Task: estimate the HSE result for an Y-on-Sn substitution (Y_{Sn}) in Ti5Sn3 [P6_3/mcm] (1 in 12).
Answer: substitution energy E_sub 3.45 eV

Task: estimate the GGA-PBEsol result for a Rb-on-Ba substitution (Rb_{Ba}) in Ba2MgTeO6 [Fm-3m] (1 in 8).
Answer: substitution energy E_sub 4.77 eV

Q: What does r²SCAN+SOC give for Te substituting for Se (site 2 of 3) in Zn6SSe5 [Pmm2] (1 in 10) (remark: doubtful: it includes the strain energy of another functional's geometry)?
A: The substitution energy E_sub is 0.77 eV.

Task: estimate the BEEF-vdW result for a Zn-on-Pd substitution (Zn_{Pd}) in PdSn5 [Fmmm] (1 in 4) (remark: doubtful: it includes the strain energy of another functional's geometry).
Answer: substitution energy E_sub 1.18 eV

Task: estimate the AM05 result for a W-on-Ta substitution (W_{Ta}) (site 2 of 2) in Ta3Ti2VC6 [P-1] (1 in 6) (remark: doubtful: it includes the strain energy of another functional's geometry).
Answer: substitution energy E_sub 1.40 eV

Task: estimate the PBEsol+D3 result for a Pb-on-Ag substitution (Pb_{Ag}) in Ag3AuSe2 [R32] (1 in 12) (remark: doubtful: it includes the strain energy of another functional's geometry).
Answer: substitution energy E_sub 0.24 eV

Task: estimate the BEEF-vdW result for Zr substituting for Ca (next to 6 Au and 2 Pd) in Ca6PdAu5 [C2/m] (1 in 18) (remark: doubtful: it includes the strain energy of another functional's geometry).
Answer: substitution energy E_sub 0.78 eV

Q: What does r²SCAN give for an In-on-Mg substitution (In_{Mg}) in Mg2VO4 [Fd-3m] (1 in 8) (remark: doubtful: it includes the strain energy of another functional's geometry)?
A: The substitution energy E_sub is 3.49 eV.

Task: estimate the rev-vdW-DF2 result for a Sb-on-Se substitution (Sb_{Se}) (next to 3 Cd and 1 Mg) in ordered Mg0.125Cd0.75Zn0.125Se [P-42m] (1 in 16) (remark: doubtful: it includes the strain energy of another functional's geometry).
Answer: substitution energy E_sub 2.32 eV

Task: estimate the rMS-RPBEl result for a Mo-on-Sb substitution (Mo_{Sb}) in Hf4C2SbTe [P-6m2] (1 in 4) (remark: doubtful: it includes the strain energy of another functional's geometry).
Answer: substitution energy E_sub 2.59 eV

Task: estimate the r²SCAN+D3(BJ)-ATM result for a vanadium-on-Mg substitution in NiAs-type MgTe [P6_3/mmc] (1 in 36).
Answer: substitution energy E_sub 0.90 eV

Q: What does optB88-vdW give for a Si-on-As substitution (Si_{As}) (site 3 of 3) in Al5BN3As3 [P3m1] (1 in 12) (remark: doubtful: it includes the strain energy of another functional's geometry)?
A: The substitution energy E_sub is 0.82 eV.

Task: estimate the MACE-MPA-0 (machine-learned potential) result for Ba substituting for Rb in Cs4RbCuO2Se [P4/mmm] (1 in 4).
Answer: substitution energy E_sub -0.87 eV

Task: estimate the GGA-PBEsol result for Cd substituting for Bi in LaNiBi [P63/mmc] (1 in 12).
Answer: substitution energy E_sub 1.64 eV

Task: estimate the r²SCAN result for an As-on-Se substitution (As_{Se}) in kesterite-type Ag2ZnGeSe4 (1 in 16).
Answer: substitution energy E_sub 1.39 eV

Q: What does HSE give for S substituting for O (2-fold site) in PdHgRh2O6 [Cmmm] (1 in 18)?
A: The substitution energy E_sub is 1.14 eV.